Simulation summary

Fr2Tl2I3Br in Pm, No. 6 by r2SCAN -> electron effective mass m* 0.44 m_e